DFT results

r2SCAN-D4/SMD//B3LYP-D4 predicts that OH⁻-mediated Si–O bond scission in the SiO$_{2}$ model cluster Si(OH)$_{3}$-OSi(OH)$_{3}$ in water (microsolvated by 4 extra waters, 1 mol/L etchant, associative route) (remark: this method missed its lab check) has a Gibbs energy barrier at 25 °C (largest rise from the reactants or any minimum reached first) of 60.8 kJ/mol and a log10 of the Eyring rate per bond in s⁻¹ (25 °C, 1 mol/L of etchant) of 2.1.

harmonic transition-state theory on r2SCAN+rVV10//rev-vdW-DF2 predicts that the transfer of SiI from adsorbed cyclo[C(CH$_{2}$CH$_{3}$)(SiI)CHCHCHCH] to the Ni-terminated δ-Ni$_{2}$Si(100) surface (axes b < a < c) to leave adsorbed ethylcyclopentadienyl (remark: the same calculation in rev-vdW-DF2 missed its lab check on barriers; only an estimate, as no saddle converged) has a log10 of the forward rate constant in s⁻¹ (200 °C) of 6.2, a log10 of the forward rate constant in s⁻¹ (300 °C) of 7.5 and a log10 of the forward rate constant in s⁻¹ (400 °C) of 8.4.

r2SCAN+rVV10 predicts that the reaction O-H* + HfCpCl3 → O-Hf(C5H5)Cl2* + HCl (HfCpCl3 = trichloro(cyclopentadienyl)hafnium) on non-crystalline Al$_{2}$O$_{3}$ with 7.2 surface OH groups per square nanometer (1.11 nm² supercell) (remark: one patch of a glass that a learned potential made; other bonds change too; the slab has a lower form) has a H-Cl distance at the transition state (a bond that the reaction forms) of 1.49 Å, a Hf-O distance at the transition state (a bond that the reaction forms) of 1.96 Å, a O-H distance at the transition state (a bond that the reaction breaks) of 1.31 Å, a Hf-Cl distance at the transition state (a bond that the reaction breaks) of 3.41 Å, a lower bound on the transition state's imaginary frequency of 517 cm-1 and a zero-point correction to the transition-state energy (relative to the separated reactants) of -0.09 eV.

r2SCAN on r2SCAN+rVV10 geometries predicts that a C atom (bonded to 2 H, C and Si) of gaseous trimethoxy(propyl)silane (Si(nPr)(OMe)3) (isolated molecular species) has a Bader charge of C (ground state) of -0.72 e and a Bader charge of C (with the core hole, counting its charge) of -1.36 e.

HSE06 ΔSCF on r2SCAN geometries predicts that S on N's site next to interstitial F in wurtzite GaN [P63mc] (charge 0, atom: F with 3 Ga at 1.98 to 2.07 Å, 1 S at 2.34 Å and 5 N at 2.35 to 2.45 Å, part of the defect) (remark: such values missed their lab check, which had only other elements) has a core-level F 1s binding-energy shift (relative to F on N's site at charge +2) of -3.35 eV.

HISS + one-dimensional multiphonon theory with HSE06 coupling predicts that a silicon-site vacancy adjacent to substitutional boron on the germanium site in zinc-blende Si$_{0.5}$Ge$_{0.5}$ (atomically ordered alloy, net magnetization 1 μB/cell (q = 0), 2 μB/cell (q = -1)) (remark: the spin is unsure; the carrier changes its orbital on the way; from an extrapolated curve; other routes probably dominate; such values missed their lab check badly, and real capture can be far faster) has a direct multiphonon capture cross-section at 300 K (electron capture at charge 0) of 3.1e-23 cm² and a direct multiphonon capture cross-section at 300 K (hole capture at charge -1) of 6.6e-18 cm².

ωB97M-V//ωB97X-D3(BJ) gives the gas-phase ion-pair formation e⁻ + RuCl(CO)4 → RuCl(CO)3⁻ + CO⁺ + e⁻ (remark: not checked against measurements) a thermochemical threshold energy at 0 K of 12.54 eV.

r2SCAN ΔSCF on r2SCAN+rVV10 geometries gives a Si atom (in F3Si; bonded to 3 F, and to C of the surface) of reacted SiF4 (split into CH3F3Si (with CH3 from the slab, with no bond to the surface) and F (on Si)) on (101) surface of α-cristobalite SiO$_{2}$ bearing 2.4 trimethylsiloxy and 2.4 OH groups per square nanometer (at a coverage of 0.61/nm²) (remark: its lab check passed, but had no case like this; one of several forms of this termination; other products may be lower) a core-level Si 2p3/2 binding energy (from the vacuum level of the adsorbate-free surface, calibrated to one measured line) of 108.77 eV, a core-level Si 2p3/2 binding-energy shift (relative to the substrate's own line) of 0.92 eV, an initial-state part of the Si 2p3/2 shift (relative to the substrate's own line) of 0.25 eV and a final-state (screening) part of the Si 2p3/2 shift (relative to the substrate's own line) of 0.67 eV.